Simulation summary

Formula; Method; Remark; log10 of the forward rate constant in site⁻¹ s⁻¹ at 200 °C and unit coverages; log10 of the forward rate constant in site⁻¹ s⁻¹ at 300 °C and unit coverages; log10 of the forward rate constant in site⁻¹ s⁻¹ at 400 °C and unit coverages
NH3_ad + Cl_ad → NH2_ad + HCl_ad on TiSi(210) (Si-terminated, b < c < a); harmonic transition-state theory on rev-vdW-DF2; "this method missed its lab check on barriers; a lower minimum lies just before the saddle"; -3.9; -0.8; 1.3